Simulation summary

Compound, Space group, System, Theory, Remark, Pair interaction energy E_int (negative values indicate attraction) [eV]
Mg4Sc4Sn4PN11, P1, close dopant pair, DFT-PBEsol, doubtful: the reference from which the result counts may be unsound, 0.091
Ca4Ta4SO13, P1, close dopant pair, MACE-MPA-0 (machine-learned potential), -, -0.601
Hf4Zn5GaAl6, Fmmm, pair in the middle configuration, DFT-HSE06, doubtful: it includes the strain energy of another functional's geometry, 0.015
Sr6Ga9Al13Zn2, C2, pair in the middle configuration, DFT-PBEsol, doubtful, 0.036
Sb12P2Se14Te7, R3, far pair, MACE-MPA-0 (machine-learned potential), doubtful: it includes the strain energy of another functional's geometry, 0.143
Mg7AuC12, P1, close dopant pair, rMS-RPBEl, doubtful: it includes the strain energy of another functional's geometry, -0.657
Ag4Zn2Sn2S2Te5I, P1, pair in the middle configuration, rVV10+U, doubtful: it includes the strain energy of another functional's geometry, -0.108
CoSi31, P1, middle pair, PET-OMat-S (machine-learned potential), doubtful: a label or description may not fit the structure that was computed, 0.197
VIn15, C2, dopants on mutually distant sites, PET-OMat-S (machine-learned potential), "doubtful: the cell, or its vacuum, may be too small for this result", -0.073
Na10Pd5S9O, P1, pair in the middle configuration, DFT-PBEsol, -, -0.069
In5Al2SiSb6, P1, pair in the middle configuration, r2SCAN+D3(BJ), doubtful: the reference from which the result counts may be unsound, 0.174
Cd5RuTe6, P1, close pair, DFT-PBEsol, doubtful, -2.013